{"compound": "ζ-V2O5", "system": "Cu_i center", "method": "r2SCAN", "volume that one added Cu atom takes up [Å³]": -7.5, "change of the cell's net moment with one Cu atom added [μB]": 0.91}
{"compound": "Cd2GeTe4", "space_group": "I-4", "system": "interstitial Cu", "method": "r2SCAN+rVV10", "volume that one added Cu atom takes up [Å³]": 19.1, "change of the cell's net moment with one Cu atom added [μB]": 0.00}
{"compound": "Cd3Te2Se", "space_group": "Cc, #9", "system": "Cu_i center", "method": "r2SCAN+rVV10", "remark": "in a cell of 12 atoms", "volume that one added Cu atom takes up [Å³]": 14.9}
{"compound": "MgZn2N2", "space_group": "P-3m1, #164", "system": "Cu_i center", "method": "r2SCAN", "volume that one added Cu atom takes up [Å³]": 24.9, "change of the cell's net moment with one Cu atom added [μB]": 0.00}
{"compound": "Li3In17N18", "space_group": "Pm, #6", "system": "Cu_i center", "method": "r2SCAN", "volume that one added Cu atom takes up [Å³]": 11.3, "change of the cell's net moment with one Cu atom added [μB]": 0.00}